Simulation summary

monoclinic Co2Ir3W [C2/m]
functional: DFT (r2SCAN)
density of states within about 0.2 eV of the Fermi level: 0.930 states/eV per atom
spin polarisation near the Fermi level: -37.40 %
largest spin moment on one atom: 1.835 μB

BaPdAs [P-6m2]
functional: hybrid DFT (HSE06)
density of states within about 0.2 eV of the Fermi level: 0.373 states/eV per atom
mean Fermi velocity: 6.911 10⁵ m/s

tetragonal Ga2PdSrZn [I-4m2]
functional: BEEF-vdW
density of states within about 0.2 eV of the Fermi level: 0.531 states/eV per atom

orthorhombic Ba2Cu3O5(010) slab [Immm], 7.9 Å film
functional: HISS
density of states within about 0.2 eV of the Fermi level: 0.264 states/eV per atom

tetragonal AuP4Sn5(100) slab [I4/mmm], 3.9 Å film
functional: hybrid DFT (HSE06)
remark: doubtful
density of states within about 0.2 eV of the Fermi level: 0.365 states/eV per atom

tetragonal Cu2PdSc2(101) slab [P4/mbm], 12.3 Å film
functional: r2SCAN+rVV10
density of states within about 0.2 eV of the Fermi level: 0.755 states/eV per atom

orthorhombic CoNi2(001) slab [Immm], 11.0 Å film
functional: DFT-PBEsol
density of states within about 0.2 eV of the Fermi level: 1.126 states/eV per atom
spin polarisation near the Fermi level: -67.79 %
largest spin moment on one atom: 1.770 μB

NiAl5 [P-3m1], (10-10) surface, 4.9 Å film
functional: MS0
remark: doubtful
density of states within about 0.2 eV of the Fermi level: 0.450 states/eV per atom

cubic AlOs(110) slab [Pm-3m], 6.4 Å film
functional: EV93
density of states within about 0.2 eV of the Fermi level: 0.963 states/eV per atom

InBNP [Cm]
functional: OFR2
density of states within about 0.2 eV of the Fermi level: 0.237 states/eV per atom

cubic CoMnRhTi(110) slab [F-43m], 4.2 Å film
functional: DFT (r2SCAN)
remark: doubtful
density of states within about 0.2 eV of the Fermi level: 0.694 states/eV per atom
spin polarisation near the Fermi level: -30.56 %
largest spin moment on one atom: 3.840 μB

HfTa2C2 [Immm], (010) surface, 8.6 Å film
functional: vdW-DF3-opt1
density of states within about 0.2 eV of the Fermi level: 0.371 states/eV per atom

Ba2Sr7 [P-3m1], (10-10) surface, 11.6 Å film
functional: DFT-PBEsol
density of states within about 0.2 eV of the Fermi level: 1.632 states/eV per atom

tetragonal In4Pd(001) slab [P4/nbm], 17.4 Å film
functional: DFT-PBEsol
density of states within about 0.2 eV of the Fermi level: 0.463 states/eV per atom

tetragonal AlRu2Ta3(110) slab [P4/mmm], 6.3 Å film
functional: HSE12s+SOC
density of states within about 0.2 eV of the Fermi level: 0.533 states/eV per atom

Ti2RuNi2Al5 [P4/mmm], (110) surface, 4.1 Å film
functional: DFT (r2SCAN)
density of states within about 0.2 eV of the Fermi level: 0.558 states/eV per atom
spin polarisation near the Fermi level: -9.45 %
largest spin moment on one atom: 0.792 μB

TiPd [P4/mmm], (110) surface, 21.7 Å film
functional: SCAN+rVV10
density of states within about 0.2 eV of the Fermi level: 1.250 states/eV per atom

cubic CuMg2Ni(110) slab [Fm-3m], 4.3 Å film
functional: r2SCAN+rVV10
density of states within about 0.2 eV of the Fermi level: 0.542 states/eV per atom

tetragonal Ir4Zn5(110) slab [I4/mmm], 11.2 Å film
functional: DFT-PBEsol
density of states within about 0.2 eV of the Fermi level: 0.788 states/eV per atom

monoclinic S10Ta2W3 [Cm], nanosheet, 1 layer
functional: HSE06+D3(BJ)
density of states within about 0.2 eV of the Fermi level: 0.226 states/eV per atom

Pd8SbSe2 [C2/m], (100) surface, 13.9 Å film
functional: r2SCAN+SOC
density of states within about 0.2 eV of the Fermi level: 0.448 states/eV per atom

trigonal As2BiY3(10-10) slab [P-3m1], 10.7 Å film
functional: r2SCAN+SOC
density of states within about 0.2 eV of the Fermi level: 0.234 states/eV per atom

hexagonal NSnTi2 [P63/mmc]
functional: r2SCAN+SOC
density of states within about 0.2 eV of the Fermi level: 0.718 states/eV per atom

ε-Fe3Ge(10-10) slab, 13.1 Å film
functional: hybrid DFT (HSE06)
density of states within about 0.2 eV of the Fermi level: 0.321 states/eV per atom
spin polarisation near the Fermi level: -17.73 %
largest spin moment on one atom: 3.095 μB